HSE06+D3(BJ) predicts that monoclinic PdTaTe3S in Cm (at the lattice parameters of PtPdTe3S) has an electronic density of states near the Fermi level (within about 0.2 eV) of 0.475 states/eV per atom.